Simulation summary

short-circuited CoSi2(110)/Hf0.5Zr0.5O2(001)/CoSi2(110) capacitor with a ferroelectric Pca2_1 film, 8 cation planes across the film, ordered alloy configuration, misfit taken up by straining the fluorite-type CoSi2, abrupt single-domain approximation, P measured from cubic fluorite | HSE06 band edges on the r²SCAN+rVV10 line-up (remark: this method missed its lab check) | n-type Schottky barrier with polarisation pointing away from the interface: 2.08 eV | Φ_n (P pointing toward the interface): 2.18 eV | E_F − E_V at the interface that the polarisation points away from: 3.73 eV | hole barrier Φ_h at the interface with positive bound polarization charge: 3.63 eV
gas-phase dissociation CH3CHFCH3 → iPr + F, parent molecule: 2-fluoropropane | ωB97M-V//ωB97X-D3(BJ) (remark: not checked against measurements) | 0 K bond dissociation energy: 4.91 eV
initially bare Ru(0001), after adsorbing 5.3 N per nm², 0.76 nm² cell | r²SCAN+rVV10 (remark: this method missed its lab check on level shifts) | Φ: 5.50 eV | ΔWF vs. unmodified surface: 0.42 eV
M-phase (P21/c) Hf0.5Zr0.5O2 (-111) film with 5 layers of metal ions and vacuum on both sides, Hf and Zr ordered on alternate planes, bare 2×1 slab | one-shot HSE06 on r²SCAN+rVV10 orbitals and geometries (remark: not checked against measurements) | surface energy σ (mean of both faces): 1.08 J m-2 | energy difference E − E_m (m: bulk monoclinic P21/c phase): 297.3 meV per cation
β-silicon nitride, H on the N site (H_N), H relaxed away from the 2c N site (site on the triad axis), neutral charge state, 1E20 defects/cc, mean over directions | r²SCAN + T-matrix and Boltzmann transport (remark: this method missed its lab check; this method makes the pure crystal's conductivity far too high; rough, as an atom is too loosely held to be harmonic) | κ_lat at 300 K with the defects modeled as pure mass disorder: 192 W/mK | κ_L (300 K, defect IFC perturbation only): 79.3 W/mK
electron-attachment-induced fragmentation of an isolated (InBr3)2 cluster into InBr3⁻ and InBr3 | B2GP-PLYP-D3(BJ)//ωB97X-D3(BJ) (remark: not checked against measurements) | minimum energy thermochemically required for the reaction at 0 K: -1.08 eV
underdense amorphous InGaZnO4 of density 4.75 g/cm³, Ga atom (bonded to 4 O; 3.34 Å from the defect) at interstitial H (charge +1; as a hydroxyl; nearest metals In at 2.5 Å, In at 2.5 Å, Zn at 2.6 Å, In at 2.7 Å and In at 2.7 Å) | LAK on r²SCAN geometries (remark: such values missed their lab check; a learned potential made the glass) | NQCC C_Q for Ga-71: -10.4 MHz
AlCu (space group C2/m, No. 12), (110) surface, outer planes as cut: Al/Al/Al/Cu at depths of 0.0/0.5/0.9/1.4 Å, axes: 12.1 × 4.1 × 6.9 Å | rev-vdW-DF2 (remark: not checked against measurements; the surface reconstructs far from this termination) | surface energy σ (at mid-range chemical potentials): 1.43 J m-2 | surface energy σ (Al-poor limit): 1.50 J m-2 | surface energy σ (Al-rich limit): 1.37 J m-2
aqueous-phase reaction between H2O2 and Si(OH)3(SiH2OH) forming H2O and Si(OH)3(OSiH2OH), 1 molar in pure water, molecules treated as undissociated, explicit solvent omitted | r²SCAN-D4/SMD//B3LYP-D4 (remark: checked against only a few measurements) | free-energy change ΔG from reactants to products at 25 °C: -573.9 kJ/mol
monoclinic HfO2 (space group P21/c), interstitial Hf, charge 0, atom: Hf with 6 O at 2.11 to 2.73 Å and 3 Hf at 2.58 to 2.85 Å, part of the defect | r²SCAN ΔSCF (remark: such values missed their lab check, which had only other elements; the frozen core may make Hf's shifts 10 to 20% too large) | E_B(Hf 4f) − E_B(Hf 4f, perfect crystal): -3.20 eV | initial-state term of ΔE_B(Hf 4f) (defective minus perfect crystal): -2.21 eV | final-state contribution to the Hf 4f core-level shift relative to the perfect crystal: -0.99 eV
chromium tetraboride (CrB4) (space group Immm, No. 71), crystal structure from r²SCAN, cell edges a, b, c in order of increasing length | HSE06 (remark: the lattice has imaginary phonons at 295 K in one or more functionals) | ballistic conductance per unit area across the (111) plane: 0.119 ×10¹⁵ S/m²
4H-silicon carbide (space group P63mc, No. 186), defect pair of Cl on the C site and N on the C site (Cl_C–N_C), 4H, q = 0, C site (4 × Si at 1.88–1.90 Å) | r2SCAN (remark: such values missed their lab check; the frozen core may make Si's shifts 10 to 20% too large) | initial-state Si 2p core-level binding energy shift relative to the pristine crystal for an atom 3.9 Å from the defect center: -0.68 eV
surface reaction Ir(CO)3(ads) + AlH3Cl(ads) → IrH(CO)3(ads) + AlH2Cl(ads) on Al/Ir-terminated IrAl(110) | optB88-vdW//rev-vdW-DF2 (remark: this method puts whole depositions too far uphill; a bond is so stretched that an adsorbate may be little more than its pieces) | energy change of the surface reaction, each species adsorbed on its own: 0.04 eV
Ir(111), with a quarter layer of O in fcc hollows (2×2), N atom (bonded to 2 C and Ta; N-C 1.40 to 1.46 Å, N-Ta 2.07 Å; one of 3 alike) of intact adsorbed Ta(NMe2)5, coverage 0.98 per nm² | RPBE ΔSCF on r²SCAN+rVV10 geometries (remark: its lab check passed, but had no case like this; at best metastable, as a reacted form is lower) | BE(N 1s) relative to the Fermi edge with single-line experimental calibration: 397.77 eV
N2H4* → 2 NH2* on Rh(211) | rev-vdW-DF2 | stretched N–N distance of the dissociating bond in the transition state: 1.89 Å | absolute value of the transition-state imaginary frequency, frozen slab: 343 cm-1 | net QTAIM charge on the adsorbate in the transition state: -0.03 e | ΔE_ZPE‡ for the forward reaction: -0.11 eV
HfSi (space group Pnma), interstitial Si | PBEsol (remark: the same calculation in r2SCAN missed its lab check on diffusion in compounds) | migration barrier along the a axis: 1.09 eV | activation energy for diffusion along a (formation + migration), stoichiometric crystal at 300 °C: 5.62 eV | b-axis migration barrier: 1.70 eV | b-axis diffusion activation energy, E_f + E_m, stoichiometric crystal at 300 °C: 6.24 eV | migration barrier along c: 1.70 eV | Q∥c (formation plus migration), stoichiometric crystal at 300 °C: 6.24 eV
polar orthorhombic (Pca21) HfO2 with Sr on 3.12% of the cation sites and compensating vacancies on 1.56% of the O sites, (001) film at -2% biaxial strain, one quasi-random Hf31SrO63 cell | r2SCAN (remark: not checked against measurements) | a: 5.154 Å | b-axis lattice parameter: 4.935 Å | lattice constant c: 5.149 Å
amorphous oxide with a metal composition of In:Ga:Zn = 3:1:2, O atom (bonded to 3 In and 1 Zn; 3.77 Å from the defect) at interstitial H (charge -1; as H on metal; nearest metals Zn at 1.8 Å, In at 1.9 Å, Zn at 2.5 Å, In at 2.7 Å and Ga at 3.3 Å) | r2SCAN (remark: such values missed their lab check; a learned potential made the glass; usually not the lowest form at this charge; includes a lasting rearrangement of the glass) | oxygen-17 quadrupolar coupling C_Q: 2.46 MHz | asymmetry parameter η of the electric field gradient tensor: 0.24
perovskite-type LaAlO3, stress-free, space group Imma, pseudocubic axes a ≤ b ≤ c | LDA (remark: the same calculation in r2SCAN+rVV10 missed its lab check) | soft-mode frequency along the a axis: 182 cm-1 | soft-mode frequency (E ∥ b): 176 cm-1 | c-axis soft-mode frequency: 176 cm-1 | Δε_soft/ε_ion along a: 0.78 | soft-mode share of the b-axis lattice permittivity: 0.43 | Δε_soft/ε_ion along c: 0.43
otherwise H-covered Si(110), reaction SiH2Cl2(g) → SiH2Cl* + Cl* (dissociative adsorption) at two bonded surface atoms (bare Ge and bare Ge), 1.25 nm² cell | transition-state theory on HSE06-D3(BJ)//r²SCAN+rVV10 with a ωB97M-V cluster correction (remark: r2SCAN+rVV10 missed its lab check on barriers) | base-10 logarithm of the rate constant (s⁻¹) at 800 °C, with the adsorbed state as the initial state: 9.4 | base-10 logarithm of the rate constant (s⁻¹) at 1000 °C, with the adsorbed state as the initial state: 9.8
bare α-Al2O3(0001), S atom (bonded to H and C, and to Al of the surface) of intact adsorbed EtSH, coverage 0.73 per nm² | r²SCAN on r²SCAN+rVV10 geometries | ground-state Bader charge of S: -0.17 e | final-state Bader charge of S, including the core-hole charge: -0.13 e | increase in the adsorbate's Bader electron population with the core hole (an overestimate of the charge transfer): 0.13
TiO2 in non-crystalline form, reaction Ti-O + H2O → Ti-OH + H-O of one molecule with one Ti-O bond, for one 1.92 Å Ti–O bond chosen for its low-energy transition state, attacked Ti coordinated by 5 O, leaving O by 3 Ti, Ti–O–Ti angles 105° and 114° to that bond | transition-state theory on r²SCAN+rVV10 (remark: not checked against measurements; a learned potential made the glass; other bonds change too; the search is unsure in glasses with a metal; the attacked bond doesn't fully break; no tunnelling or back reaction) | log10 of the first-order rate constant in s⁻¹ at 400 °C for a molecule adjacent to the bond: 9.1 | common logarithm of the rate per bond in s⁻¹ at sorption equilibrium with 1 bar of gas at 400 °C: 7.8 | log10 of the first-order rate constant in s⁻¹ at 900 °C for a molecule adjacent to the bond: 10.7 | common logarithm of the rate per bond in s⁻¹ at sorption equilibrium with 1 bar of gas at 900 °C: 6.6
zinc selenide (ZnSe), Fe on the Zn site (Fe_Zn) | HSE06 (remark: this method missed its lab check on levels) | zero-phonon line for electron capture in charge state +1: 2.12 eV | relaxation energy E_rel (electron capture, initial charge +1): 0.25 eV | mean phonon energy E_ph for capture of an electron by the +1 charge state: 25 meV | lower-bound estimate of the Huang–Rhys parameter S for electron trapping in charge state +1: 9.8 | classical electron capture barrier for charge state +1: 3.51 eV | emission peak energy for radiative electron capture in charge state +1: 1.87 eV
m-zirconia, S on the O site (S_O), O site, CN = 3 (Zr), d_avg = 2.09 Å, M = 0 μB (q = +6), 1 μB (q = +5), metastable at q = +5 | HSE06 (remark: it has rearranged away from the named sites; one charge is never the lowest (negative U); an unsure charge correction; the host also self-traps holes; such energies were too low in their lab check) | classical (Franck-Condon) emission energy for radiative hole capture at charge +5: 3.11 eV